Simulation summary

r2SCAN predicts that the (100) surface of BaVO3 in Pm-3m (ending in VO2 over BaO) has a vacuum work function of 4.91 eV. r2SCAN predicts that the (01-12) surface of Nb2GaC in R3m (ending in Ga over Nb) has a vacuum work function of 4.10 eV. r2SCAN predicts that Np₂Co₂In(110) in P4/mbm (terminated by Co over Np₂Co₂) has a vacuum work function of 4.12 eV. r2SCAN predicts that SmRh₃C(111) in Pm3̄m (terminated by C over SmRh₃) has a vacuum work function of 4.13 eV. r2SCAN predicts that Cu₂HgSnTeS₃(110) in Cm (terminated by S over Cu) has a vacuum work function of 6.16 eV. r2SCAN predicts that the (0001) surface of delafossite AgRhO2 in R-3m (ending in O over Rh) has a vacuum work function of 7.06 eV. r2SCAN gives MnFe₅(001) in Amm2 (terminated by Fe over Fe, Fe, Fe and Fe) a vacuum work function of 4.27 eV. r2SCAN predicts that NaAlGe(100) in P4/nmm (terminated by NaAlGe over NaAlGe) has a vacuum work function of 3.33 eV. r2SCAN+rVV10 gives Cu₂ZnGeTe₄(001) in I4̄ (terminated by CuGe over 2 Te) a vacuum work function of 4.41 eV. r2SCAN gives the (0001) surface of AgInSe2 in R-3m (ending in half a plane of In over Se) a vacuum work function of 5.29 eV. r2SCAN predicts that MgInCr₄Se₈(110) in F4̄3m (terminated by MgInCr₂Se₄ over 2 Se) has a vacuum work function of 4.51 eV. r2SCAN predicts that Pd₅Al₃(201) in Pbam (terminated by PdAl over Pd) has a vacuum work function of 4.80 eV. r2SCAN gives LiVS₂(101̄1) in P3̄m1 (terminated by a half-occupied layer of Li over S) a vacuum work function of 4.37 eV. r2SCAN gives the (110) surface of TaRuAs in F-43m (ending in TaRuAs over TaRuAs) a vacuum work function of 4.08 eV. r2SCAN predicts that MnSn₂(100) in I4/mcm (terminated by 0.25 Sn (out of Sn) over Mn, Sn, Sn, Mn, Sn and Sn) has a vacuum work function of 4.07 eV. r2SCAN gives Zr₃Al₄C₆(101̄7) in R3̄m (terminated by Al over C and C) a vacuum work function of 4.05 eV.